Computed values

amorphous SiO2 with 4.1 OH/nm², band of the O-H stretch of hydrogen-bonded OH bonded to Si (the lower in wavenumber of 2 such; 2 modes per cell) at the reacting site after the step O-H* + Si(nPr)(OMe)3 → O-Si(OMe)3* + C3H8, cell area 1.5 nm² by r2SCAN+rVV10 (remark: such values missed their lab check in r2SCAN+rVV10; one small patch, and a learned potential made the glass; the product may have lower forms) -> min. harmonic freq. in the band 3368 cm-1, harmonic frequency ω of the band's highest-frequency mode 3399 cm-1
amorphous InGaZnO4 with 6.9 OH/nm², band of the wag of CH2 bonded to C and N (mixed with the umbrella of CH3 bonded to C; 2 modes per cell) at the reacting site before the step O-H* + O-SiH2(NEt2)* → (O)2SiH2* + HNEt2 (earlier: SiH2(NEt2)2 binds at O-H and loses NEt2 as HNEt2), cell area 1.2 nm² by r2SCAN+rVV10 (remark: such values missed their lab check in r2SCAN+rVV10; one small patch, and a learned potential made the glass) -> min. harmonic freq. in the band 1368 cm-1, harmonic frequency ω of the band's highest-frequency mode 1399 cm-1
H-terminated Si(100)-(2×1) (one H per dimer atom), band of the bend of SiH bonded to three Si (6 modes per cell) at the reacting site before the step Si-H* + Hf(NEt2)4 → Si-Hf(NEt2)3* + HNEt2, cell area 1.2 nm² by r2SCAN+rVV10 -> min. harmonic freq. in the band 600 cm-1, harmonic frequency ω of the band's highest-frequency mode 634 cm-1
clean Ru(0001), band of the C-H stretch of CH bonded to two C, Pt and Ru (4 modes per cell) at the reacting site after the step Pt(MeCp)Me3 → C9H15Pt* + H* (Pt(MeCp)Me3 dissociates at a C-H bond of the ring's methyl), cell area 1.0 nm² by r2SCAN+rVV10 (remark: such values missed their lab check in r2SCAN+rVV10; the product may have lower forms) -> min. harmonic freq. in the band 3156 cm-1, harmonic frequency ω of the band's highest-frequency mode 3176 cm-1